Computed values

La23TcO25(O2)11F in Pm, monoclinic, (10-1) surface plane
functional: r²SCAN
remark: perhaps lowered by a distortion
specific surface energy: 0.6 J/m^2

AlRhO3 in R-3, rhombohedral, (0001) surface plane
functional: r²SCAN
specific surface energy: 1.7 J/m^2

Zn4Sb2Te3 in P2221, orthorhombic, (010) surface plane
functional: r2SCAN+rVV10
specific surface energy: 0.5 J/m^2

MgPtSi in P-62m, hexagonal, (20-21) surface plane
functional: r²SCAN
specific surface energy: 1.1 J/m^2